crystal & symmetry & method & remark & result \\
\hline
tetragonal Rb2BeO2 & I4/mmm & PBEsol & - & directionally averaged hole effective mass (harmonic mean) 2.095 m₀; Voigt–Reuss–Hill shear modulus 10.64 GPa; modulus of elasticity (Hill average) 28.70 GPa; C11 44.74 GPa; C12 20.20 GPa \\
tetragonal Tl2SeI4 & I4/mmm & LDA & - & directionally averaged hole effective mass (harmonic mean) 0.442 m₀ \\
CaZnCl4 & I41/a & PBEsol & doubtful & directionally averaged hole effective mass (harmonic mean) 1.528 m₀ \\
rhombohedral MgS2O6 & R3 & HSE06+D3(BJ) & doubtful & directionally averaged hole effective mass (harmonic mean) 2.855 m₀ \\
CsKGe2F6 & Pm & mBJ & doubtful & directionally averaged hole effective mass (harmonic mean) 1.808 m₀ \\
rhombohedral NaOsF6 & R-3m & LDA & - & directionally averaged hole effective mass (harmonic mean) 4.486 m₀; maximum spin magnetic moment on a single atom 2.015 μB \\
tetragonal NaPtPS4 & I4/mcm & r2SCAN & - & directionally averaged hole effective mass (harmonic mean) 1.439 m₀; Γ-point frequency of the computational cell's topmost phonon branch 577.6 cm⁻¹ \\
AgIn3P2Se2 & P-4m2 & r2SCAN+D3(BJ) & - & directionally averaged hole effective mass (harmonic mean) 0.169 m₀ \\
tetragonal Ba2AlO3Cl & P4/nmm & AM05 & - & directionally averaged hole effective mass (harmonic mean) 1.495 m₀ \\
Cs2AgF5 & P4/mmm & HSE06 & doubtful & directionally averaged hole effective mass (harmonic mean) 1.421 m₀ \\
K2NaP & F-43m & mBEEF & - & directionally averaged hole effective mass (harmonic mean) 0.688 m₀ \\
monoclinic ordered In0.75Al0.25Sb0.25P0.75 & Pm & r2SCAN & - & directionally averaged hole effective mass (harmonic mean) 0.185 m₀; Γ-point frequency of the computational cell's topmost phonon branch 388.7 cm⁻¹ \\